Simulation summary

W diffusion along the Σ13 (510)[001] symmetric tilt grain boundary in bcc Mo by DFT-r2SCAN (remark: this method missed its lab check) => energy of substitutional W above the most favourable W configuration there 0.00 eV, energy of the W–vacancy pair on the Mo lattice sites above the W ground-state configuration there 1.25 eV, W interstitial(cy) energy relative to the W ground-state configuration there 1.46 eV